[r2SCAN] NiPt2Cu5 [No. 55]: computed band-gap energy = 0.0 eV
[r2SCAN] LaRuPO [P4/nmm]: computed band-gap energy = 0.0 eV; vs observed: band gap = 0 eV (ZrCuSiAs type, a metal, no gap)